Computed values

1. amorphous InGaZnO4 of low density (5.53 g/cm³), Zn atom (with a share of the trapped electrons; neighbours O at 1.98, 2.20 and 2.23 Å; nearest metal Ga at 2.42 Å; 1.77 Å from the defect) at an O vacancy (charge 0; the missing O was bonded to 1 Ga and 2 Zn; nearest metals Ga at 1.4 Å, Zn at 1.8 Å, Ga at 2.9 Å, Zn at 3.1 Å and Ga at 3.8 Å): HSE06 on r²SCAN geometries (remark: such values missed their lab check; a learned potential made the glass) quadrupole coupling C_Q of ⁶⁷Zn -34.2 MHz, field-gradient asymmetry η 0.11
2. amorphous phase of In-Ga-Zn-O with 1:1:4 cation stoichiometry, Zn atom (bonded to 4 O; 3.80 Å from the defect) at an O vacancy holding two H (charge 0; as two H on metals; the missing O was bonded to 2 Ga and 1 Zn; nearest metals Zn at 1.9 Å, Ga at 1.9 Å, Ga at 2.1 Å, Ga at 3.0 Å and Ga at 3.1 Å): HSE06 on r²SCAN geometries (remark: such values missed their lab check; a learned potential made the glass; includes a lasting rearrangement of the glass) quadrupole coupling C_Q of ⁶⁷Zn 15.7 MHz
3. amorphous In-Ga-Zn oxide (In:Ga:Zn = 5:1:6), Zn atom (neighbours O at 1.98, 1.99, 2.15 and 2.16 Å; H at 1.74 Å; nearest metal Zn at 2.60 Å; 1.74 Å from the defect) at interstitial H (charge -1; as H on metal; nearest metals Zn at 1.7 Å, Zn at 1.7 Å, Zn at 1.8 Å, In at 2.9 Å and Zn at 3.3 Å): LAK on r²SCAN geometries (remark: such values missed their lab check; a learned potential made the glass; usually not the lowest form at this charge; includes a lasting rearrangement of the glass) quadrupole coupling C_Q of ⁶⁷Zn 14.3 MHz, field-gradient asymmetry η 0.68